r²SCAN predicts that VW3CN in Imm2 (-1.5% biaxial strain parallel to (010)) has a maximum first-shell bond length around carbon of 2.143 Å and a strain component in the direction normal to (010) of 0.639 %.

r²SCAN gives Ge5C in P21 (uniaxial strain ∥ [010]: +1.5%) a maximum first-shell bond length around carbon of 2.119 Å and an average transverse strain of -0.954 %.

r²SCAN+D3(BJ) gives C4N6 in Cmce (P = 4 GPa) a maximum first-shell bond length around carbon of 1.419 Å and a volume change of -17.26 %.